A Znᵢ center in Ag₂HgGeTe₂Se₂ (C2) was studied in the study of a defect (r²SCAN+rVV10, against HSE06's band edges), where its E_f(defect) at EF = (EV + EC)/2 for the most favorable chemical potentials equals 1.21 eV and its interstitial formation energy at mid-gap (elemental reference) equals -0.02 eV.

Experiment gives CdS0.8Te0.2 (alloy, wurtzite, P63mc) an optical gap of 2.0 eV (film, direct allowed transition, optical transmission). Cd₅TeS₄ (P3m1) was studied in r²SCAN+rVV10, where its calculated minimum vertical gap between the valence and conduction bands equals 0.12 eV.

Within r²SCAN, Na3Ba7Pt2 (Cmmm) is found to have a volume of 50.8 Å3/atom.

PbSn3O5 (P21) was studied in r²SCAN, where its incompressibility equals 42 GPa.

Within r²SCAN+rVV10, Tb₂PdGe₂ (C2/m) (remark: 4f moments left out) is found to have a net magnetization of 0.10 μB/atom.

Within r²SCAN0, Sr₇CdSn₈F₄₈ (Fm3̄m) is found to have a ΔEf of -3.31 eV per atom.

MgFeIr (Imma) was studied in r²SCAN, where its net magnetization equals 0.00 μB/atom.

Within r²SCAN, a neutral Bi vacancy in RbAgBi2O4 (C2/m) is found to have a total magnetic moment change ΔM upon vacancy formation of 1 μ_B.

Within r²SCAN, ThIr (Cmcm) is found to have an incompressibility of 139 GPa.

distrontium copper trioxide (Sr₂CuO₃) (Immm) (element: Sr) was studied in harmonic phonons (r²SCAN+U, with PBEsol+U's Born charges), where its r2SCAN+U frequency of the lowest zone-center optical mode (imaginary reported as negative) equals 119 cm^-1, its highest Γ-point phonon frequency without LO-TO splitting (r2SCAN+U) equals 535 cm^-1, its r2SCAN+U frequency of the lowest cell-doubling zone-boundary phonon (imaginary modes listed as negative) equals 66 cm^-1, its r2SCAN+U most negative phonon frequency (0 if no imaginary modes) equals 0 cm^-1, its highest r2SCAN+U phonon frequency equals 579 cm^-1 and its mean phonon wavenumber at the r²SCAN+U level equals 264 cm^-1.

Within a search for surface states (r²SCAN), In₃AlN₄ (Cm) (remark: may differ on a face or cut of like energy) is found to have a calculated band gap narrowing due to unoccupied surface states of 0.00 eV, a calculated extent of occupied surface states into the band gap of 0.26 eV and a calculated energy range of the band gap covered by surface states of 0.26 eV.

Within perturbation theory for the dielectric response (r²SCAN), RuO4 (P-43n) is found to have a high-frequency dielectric constant ε∞ used in the polaron model of 3.30.